Calculations on cubic CsPdI3 (Pm-3m) with r2SCAN+rVV10 yield a formation energy from the elements of -0.9 eV/atom.
With r²SCAN, we obtain for tetragonal TaW4B3 (I4/mcm) (no spin) a formation energy from the elements of -0.3 eV/atom.
With r2SCAN+rVV10, we obtain for K2CrS2 (Ibam) a formation energy from the elements of -1.1 eV/atom.
Calculations on orthorhombic Ca3As4 (Pbam) with r²SCAN yield a formation energy from the elements of -1.0 eV/atom.
Calculations on tetragonal V2O5 (P4/nmm) with r2SCAN+U yield a formation energy from the elements of -2.3 eV/atom. In experiments on V2O5 (Pmmn), the formation enthalpy is -373 kcal/mol, or -2.31 eV/atom (298 K).
With r2SCAN+U, we obtain for tetragonal FeO (I41/a) a formation energy from the elements of -1.4 eV/atom. When FeO (Fm-3m) is measured, the formation enthalpy is -265 kJ/mol (298 K).
With HSEsol, we obtain for orthorhombic ordered Mg0.75Cd0.25S (Pmn21) a formation energy from the elements of -1.4 eV/atom.
Calculations on tetragonal CsTaN2 (I-42d) with HSEsol yield a formation energy from the elements of -1.0 eV/atom.